Computed values

harmonic transition-state theory on RPBE//rev-vdW-DF2 run on reaction Ru(Me-amd)2(CO)* → Ru(Me-amd)2* + CO* on Ru(0001), Me-amd: N,N'-dimethylacetamidinate (remark: an earlier saddle may be higher) finished: log₁₀ of the forward rate constant kf (s⁻¹) at 200 °C = 13.0, log₁₀ of the forward rate constant kf (s⁻¹) at 300 °C = 13.1, log₁₀ of the forward rate constant kf (s⁻¹) at 400 °C = 13.1, base-10 logarithm of the per-site reverse rate constant in s⁻¹ at 300 °C and unit coverages = 9.6
harmonic transition-state theory on RPBE//rev-vdW-DF2 run on IrF6* + Si* → IrF5* + SiF* step on the (111) surface of Ir finished: common logarithm of the rate constant of the forward reaction in s⁻¹ per site, at 200 °C and unit coverages = 4.9, common logarithm of the rate constant of the forward reaction in s⁻¹ per site, at 300 °C and unit coverages = 6.3, common logarithm of the rate constant of the forward reaction in s⁻¹ per site, at 400 °C and unit coverages = 7.3, base-10 logarithm of the per-site reverse rate constant in s⁻¹ at 300 °C and unit coverages = -14.5
harmonic transition-state theory on rev-vdW-DF2 run on reaction MoO2(acac)2* + O* → MoO2(acac)* + CH3C(O)2CHC(CH3)O* on Mo(111), acac: acetylacetonate (remark: this method missed its lab check on barriers; the saddle is only one stage's, and another may be higher; the barrier may be too low, as DFT didn't follow the whole path; DFT didn't follow the whole path) finished: common logarithm of the rate constant of the forward reaction in s⁻¹ per site, at 200 °C and unit coverages = -1.3, common logarithm of the rate constant of the forward reaction in s⁻¹ per site, at 300 °C and unit coverages = 1.1, common logarithm of the rate constant of the forward reaction in s⁻¹ per site, at 400 °C and unit coverages = 2.8, base-10 logarithm of the per-site reverse rate constant in s⁻¹ at 300 °C and unit coverages = -2.7
harmonic transition-state theory on r2SCAN+rVV10//rev-vdW-DF2 run on the reaction CH3CH2C(O)CCHCHC* → CH3CH2CO* + CCHCHC* on Co(0001) (remark: the same calculation in rev-vdW-DF2 missed its lab check on barriers; its magnetic state may differ from rev-vdW-DF2's) finished: log₁₀ of the forward rate constant kf (s⁻¹) at 200 °C = 4.5, log₁₀ of the forward rate constant kf (s⁻¹) at 300 °C = 6.0, log₁₀ of the forward rate constant kf (s⁻¹) at 400 °C = 7.1, base-10 logarithm of the per-site reverse rate constant in s⁻¹ at 300 °C and unit coverages = 10.4
harmonic transition-state theory on rev-vdW-DF2 run on the reaction cyclo[CH2CH2CHCHCH]* → CpH* + H* on Al-terminated γ-TiAl(110) (remark: this method missed its lab check on barriers) finished: log₁₀ of the forward rate constant kf (s⁻¹) at 200 °C = 5.0, log₁₀ of the forward rate constant kf (s⁻¹) at 300 °C = 6.4, log₁₀ of the forward rate constant kf (s⁻¹) at 400 °C = 7.4, base-10 logarithm of the per-site reverse rate constant in s⁻¹ at 300 °C and unit coverages = 5.3
harmonic transition-state theory on r2SCAN+rVV10//rev-vdW-DF2 run on elementary step CH3CH* → CH2CH* + H* on the Si-terminated (210) surface of TiSi (cell with b < c < a) (remark: the same calculation in rev-vdW-DF2 missed its lab check on barriers) finished: log₁₀ of the forward rate constant kf (s⁻¹) at 200 °C = 7.0, log₁₀ of the forward rate constant kf (s⁻¹) at 300 °C = 8.1, log₁₀ of the forward rate constant kf (s⁻¹) at 400 °C = 8.8, base-10 logarithm of the per-site reverse rate constant in s⁻¹ at 300 °C and unit coverages = 10.8
harmonic transition-state theory on RPBE//rev-vdW-DF2 run on conversion of Al(N(CH3)2)2 and TiF4 into Al(N(CH3)2)2F and TiF3 (all adsorbed) on the aluminum-terminated (110) face of Al3Ti finished: common logarithm of the rate constant of the forward reaction in s⁻¹ per site, at 200 °C and unit coverages = 5.8, common logarithm of the rate constant of the forward reaction in s⁻¹ per site, at 300 °C and unit coverages = 7.1, common logarithm of the rate constant of the forward reaction in s⁻¹ per site, at 400 °C and unit coverages = 7.9, base-10 logarithm of the per-site reverse rate constant in s⁻¹ at 300 °C and unit coverages = 10.6
harmonic transition-state theory on optB88-vdW//rev-vdW-DF2 run on the reaction TiH* → Ti* + H* on N/Ti-terminated TiN(100) (remark: the same calculation in rev-vdW-DF2 missed its lab check on barriers) finished: log₁₀ of the forward rate constant kf (s⁻¹) at 200 °C = 1.4, log₁₀ of the forward rate constant kf (s⁻¹) at 300 °C = 3.4, log₁₀ of the forward rate constant kf (s⁻¹) at 400 °C = 4.7, base-10 logarithm of the per-site reverse rate constant in s⁻¹ at 300 °C and unit coverages = 10.9
harmonic transition-state theory on optB88-vdW//rev-vdW-DF2 run on reaction Ti(CH3CH(CH3)O)3* → Ti(CH3CH(CH3)O)2* + CH3CH(CH3)O* on Si-terminated C49-TiSi2(021) (axes a < c < b) (remark: the same calculation in rev-vdW-DF2 missed its lab check on barriers) finished: log₁₀ of the forward rate constant kf (s⁻¹) at 200 °C = 8.0, log₁₀ of the forward rate constant kf (s⁻¹) at 300 °C = 8.8, log₁₀ of the forward rate constant kf (s⁻¹) at 400 °C = 9.3
harmonic transition-state theory on optB88-vdW//rev-vdW-DF2 run on the reaction MoH2Cp2* + H* → MoH2(Cp)* + CpH* on Mo/N-terminated β-Mo2N(001) (remark: the same calculation in rev-vdW-DF2 missed its lab check on barriers; the saddle is only one stage's, and another may be higher; DFT didn't follow the whole path) finished: common logarithm of the rate constant of the forward reaction in s⁻¹ per site, at 200 °C and unit coverages = -2.8, common logarithm of the rate constant of the forward reaction in s⁻¹ per site, at 300 °C and unit coverages = 0.0, common logarithm of the rate constant of the forward reaction in s⁻¹ per site, at 400 °C and unit coverages = 2.0, base-10 logarithm of the per-site reverse rate constant in s⁻¹ at 300 °C and unit coverages = -3.1
harmonic transition-state theory on RPBE//rev-vdW-DF2 run on splitting of chemisorbed CCN into adsorbed C2 and a nitrogen adatom on Si-terminated CoSi2(111) (remark: the surface itself rearranges) finished: log₁₀ of the forward rate constant kf (s⁻¹) at 200 °C = -2.8, log₁₀ of the forward rate constant kf (s⁻¹) at 300 °C = -0.1, log₁₀ of the forward rate constant kf (s⁻¹) at 400 °C = 1.8, base-10 logarithm of the per-site reverse rate constant in s⁻¹ at 300 °C and unit coverages = 9.6
harmonic transition-state theory on optB88-vdW//rev-vdW-DF2 run on Br atom transfer from adsorbed SiBr3CH3 to the Si-terminated (112) surface of tetragonal MoSi2, leaving SiBr2CH3* (remark: the same calculation in rev-vdW-DF2 missed its lab check on barriers) finished: log₁₀ of the forward rate constant kf (s⁻¹) at 200 °C = 6.7, log₁₀ of the forward rate constant kf (s⁻¹) at 300 °C = 7.8, log₁₀ of the forward rate constant kf (s⁻¹) at 400 °C = 8.5, base-10 logarithm of the per-site reverse rate constant in s⁻¹ at 300 °C and unit coverages = -5.0, log10 of the reactive uptake coefficient per gas-surface collision at T = 300 °C = -3.9
harmonic transition-state theory on r2SCAN+rVV10//rev-vdW-DF2 run on the reaction HCOOH* → HCOO* + H* on Cu(111) (remark: the same calculation in rev-vdW-DF2 missed its lab check on barriers) finished: log₁₀ of the forward rate constant kf (s⁻¹) at 200 °C = 8.5, log₁₀ of the forward rate constant kf (s⁻¹) at 300 °C = 9.3, log₁₀ of the forward rate constant kf (s⁻¹) at 400 °C = 9.8, base-10 logarithm of the per-site reverse rate constant in s⁻¹ at 300 °C and unit coverages = 3.8, log10 of the reactive uptake coefficient per gas-surface collision at T = 300 °C = -1.5
harmonic transition-state theory on RPBE//rev-vdW-DF2 run on the reaction CHC* → CH* + C* on Al/Ni-terminated NiAl(110) (remark: the saddle has no imaginary mode on a rigid slab) finished: log₁₀ of the forward rate constant kf (s⁻¹) at 200 °C = -2.8, log₁₀ of the forward rate constant kf (s⁻¹) at 300 °C = -0.1, log₁₀ of the forward rate constant kf (s⁻¹) at 400 °C = 1.8, base-10 logarithm of the per-site reverse rate constant in s⁻¹ at 300 °C and unit coverages = 2.8
harmonic transition-state theory on optB88-vdW//rev-vdW-DF2 run on reaction Ni(cyclo[CCHCHCHCH])(NO)* → Ni(NO)* + cyclo[CCHCHCHCH]* on Ni/Si-terminated NiSi(111) (remark: the same calculation in rev-vdW-DF2 missed its lab check on barriers) finished: log₁₀ of the forward rate constant kf (s⁻¹) at 200 °C = 1.8, log₁₀ of the forward rate constant kf (s⁻¹) at 300 °C = 4.0, log₁₀ of the forward rate constant kf (s⁻¹) at 400 °C = 5.6, base-10 logarithm of the per-site reverse rate constant in s⁻¹ at 300 °C and unit coverages = 2.8
harmonic transition-state theory on optB88-vdW//rev-vdW-DF2 run on surface dissociation step NHNH* + * → NHN* + H* on Hf/N-terminated HfN(100) (remark: the same calculation in rev-vdW-DF2 missed its lab check on barriers; the program warned about an electronic state) finished: log₁₀ of the forward rate constant kf (s⁻¹) at 200 °C = 0.7, log₁₀ of the forward rate constant kf (s⁻¹) at 300 °C = 2.8, log₁₀ of the forward rate constant kf (s⁻¹) at 400 °C = 4.4, base-10 logarithm of the per-site reverse rate constant in s⁻¹ at 300 °C and unit coverages = 3.6, log10 of the reactive uptake coefficient per gas-surface collision at T = 300 °C = 0.0